Simulation summary

compound, symmetry, case, theory, remark, result
SrNiGe3, I4mm, -, DFT-HSE06, -, DOS near EF (about ±0.4 eV) 0.274 states/eV per atom
ScInGaAlN4, Pm, -, PET-MAD-S 1.6 (machine-learned potential), -, "E_mix (ref. ScIn2AlN4 and ScGa2AlN4, both Pm) 43.04 meV/atom"
CdZn2SeTe2, C222, "neutral selenium-on-tellurium antisite (Se_Te), 24-atom host supercell", DFT-PBEsol, -, DOS near EF (about ±0.4 eV) 0.051 states/eV per atom
SrBiSe2F, P4/nmm, "two-dimensional structure, number of layers: 1", rVV10, -, directional harmonic mean hole mass ⟨1/mh*⟩⁻¹ 0.143 m_0
Hf8C5N3, R-3m, "neutral Hf vacancy (next to 4 C and 2 N), 32-atom cell", HISS, -, DOS near EF (about ±0.4 eV) 0.090 states/eV per atom
Sc3ZrSn2N2, P3m1, -, DFT-HSE06, -, DOS near EF (about ±0.4 eV) 0.324 states/eV per atom
Ti9In2GaN3, P-3m1, -, vdW-DF-cx, -, DOS near EF (about ±0.4 eV) 1.073 states/eV per atom
Ba6NiCu(10-10) surface, P-31c, film thickness 13.2 Å, BLYP, -, E_vac − EF 0.7 eV
ZrAg5(110) surface, P4/mmm, film thickness 4.1 Å, HISS, -, E_vac − EF 3.9 eV
Ba4SiCl4, C2/m, "(001) surface, 9.7 Å film", DFT-PBEsol, -, ionization potential 2.7 eV
Rh5Ge3(100) surface, Pbam, film thickness 10.8 Å, r²SCAN+D3(BJ)-ATM, -, E_vac − EF 4.5 eV
Ba2InO3Cl(100) surface, P4/nmm, film thickness 10.5 Å, r²SCAN+D3(BJ)+SOC, doubtful: it includes the strain energy of another functional's geometry, γ_surf 0.9 J m-2
Nb2IrPd, -, "film with its surfaces parallel to the (110) planes, t ≈ 8 Å, outermost Nb atoms replaced with Ti", DFT-r2SCAN, -, theoretical bandgap energy 0.0 eV
L12 PtNi3, Pm-3m, "silicon-for-platinum substitution (Si_Pt), 1 out of 8", DFT-PBEsol, -, ΔE_sub -1.4 eV
Ir2NiCu2Al3, Cmm2, "cobalt-for-nickel substitution (Co_Ni), 1 out of 4", DFT-PBEsol, -, DOS near EF (about ±0.4 eV) 0.563 states/eV per atom; spin polarization near the Fermi level -9.90 %; cell spin magnetic moment 1.817 μB; maximum local spin moment 1.582 μB
WGe2 (tungsten digermanide), I4/mmm, "palladium-for-tungsten substitution (Pd_W), 1 out of 9", MACE-MPA-0 (machine-learned potential), -, ΔE_sub 0.1 eV